Compound & Space group & Method & Remark & Formation energy per atom [eV/atom] & measured \\
\hline
YVO4 & I41/amd & WC & doubtful: it includes the strain energy of another functional's geometry & -3.19 & - \\
Sb$_{2}$Ga$_{2}$Al$_{3}$As$_{7}$ & R3m & SCAN+rVV10 & doubtful: it includes the strain energy of another functional's geometry & -0.17 & - \\
AlNaSe$_{2}$S & Cm & PET-OMAD-S (machine-learned potential) & - & -0.65 & - \\
PtZrBa & P4/nmm & r2SCAN+SOC & - & -0.75 & - \\
ScHfTi2N4 & P2/m & MS0 & - & -1.87 & - \\
BaAuNaSe$_{2}$ & P2/c & r2SCAN+rVV10 & doubtful: it includes the strain energy of another functional's geometry & -1.38 & - \\
ScY$_{2}$AgC & P4/mmm & DFT-r2SCAN & - & -0.41 & - \\
cubic magnesium metasilicate perovskite & - & MS-PBEl & - & -2.33 & MgSiO3 (enstatite, Pbca): formation enthalpy -1550 kJ/mol (298 K) \\
NiSn2 & Pnnm & DFT-PBEsol & - & -0.19 & - \\
Zn$_{2}$SrBa$_{3}$As$_{2}$Sb$_{2}$ & Pm & DFT-r2SCAN & - & -1.08 & - \\
tetragonal barium titanium oxide & P4mm & MACE-MPA-0 (machine-learned potential) & - & -3.23 & formation enthalpy -397.6 kcal/mol, or -3.448 eV/atom (298 K) \\
SnCu$_{2}$MgS$_{4}$ & I-42m & DFT-r2SCAN & - & -0.75 & - \\